BeZn4Te5 [I-4m2, no. 119] was studied in PBEsol, where its bulk modulus B equals 52 GPa. Pb2Ga2O5 [Ima2, no. 46] was studied in PBEsol, where its bulk modulus B equals 120 GPa. Within HSE06, full-Heusler MnRh2Sb [Fm-3m, no. 225] (remark: doubtful: the cell is unstable against strain in DFT) is found to have a bulk modulus B of 177 GPa. MgIn2Te4 [I4/m] was studied in PBEsol, where its bulk modulus B equals 18 GPa. ordered In0.8Ga0.2P [I-4, no. 82] was studied in PBEsol, where its bulk modulus B equals 70 GPa. Sr2Cu [I4/mmm, no. 139] was studied in SevenNet-l3i5 (machine-learned potential), where its bulk modulus B equals 22 GPa. Within PET-OMat-S (machine-learned potential), Co2Sn3Pb [Fmm2, no. 42] is found to have a bulk modulus B of 85 GPa. ordered AlAs0.25Sb0.75 [P-4m2, no. 115] was studied in PBEsol, where its bulk modulus B equals 58 GPa. Zn4SSe2Te [P-4m2] was studied in Stillinger-Weber (force field), where its bulk modulus B equals 84 GPa. TaIrCoNi [I-4m2, no. 119] was studied in MACE-MPA-0 (machine-learned potential), where its bulk modulus B equals 246 GPa. HgZn3STe3 [P3m1, no. 156] was studied in GAM, where its bulk modulus B equals 35 GPa. Within PBEsol, Pt4Ta3Nb [I4/mmm] is found to have a bulk modulus B of 268 GPa. Within HSE06, MoNiCu [P-6m2] is found to have a bulk modulus B of 232 GPa. Within PBEsol, RuIrGa2 [Fm-3m, no. 225] is found to have a bulk modulus B of 240 GPa. Within rVV10, HfWSe2Te2 [P-6m2, no. 187] is found to have a bulk modulus B of 36 GPa. Ni3Ag2AuIn6 [R-3, no. 148] was studied in PBEsol, where its bulk modulus B equals 92 GPa.